Computed values

With PET-OMAD-S (machine-learned potential), we obtain for Pb$_{3}$CdSeTe$_{3}$ (space group Amm2) an incompressibility of 26 GPa.
Calculations on Cu2HgSnTe4 (space group I-42m, no. 121) with r²SCAN yield an incompressibility of 50 GPa.
Calculations on Mn$_{2}$FeZn (space group P4/mmm) with GGA-PBEsol yield an incompressibility of 187 GPa.
Calculations on TaW$_{2}$VP$_{4}$ (space group P$\bar{6}$m2) with GGA-PBEsol yield an incompressibility of 228 GPa.
Calculations on rock-salt KCl with PET-OMAD-S (machine-learned potential) yield an incompressibility of 18 GPa. In the lab, KCl (Fm-3m) shows a bulk modulus of 17.5 GPa (295 K).
With PET-MAD-S 1.6 (machine-learned potential), we obtain for Cs3RhF6 (space group R-3) an incompressibility of 35 GPa.
Calculations on ZrFe$_{4}$Co (space group R3m) with GGA-PBEsol yield an incompressibility of 176 GPa.
Calculations on Nb4TiMo (space group P-3m1) with HSE yield an incompressibility of 184 GPa.
Calculations on Cr5FeIr2N2 (space group I4/mmm) with PET-OMat-S (machine-learned potential) yield an incompressibility of 197 GPa.
With GGA-PBEsol, we obtain for Zn$_{4}$SSe$_{2}$Te (space group P$\bar{4}$m2) an incompressibility of 63 GPa.
With PET-OMat-S+D3(BJ) (machine-learned potential), we obtain for LiSr$_{2}$AuO$_{4}$ (space group P4/mmm) an incompressibility of 93 GPa.
Calculations on Cd$_{8}$SeTe$_{7}$ (space group P$\bar{4}$2m) with GGA-PBEsol yield an incompressibility of 43 GPa.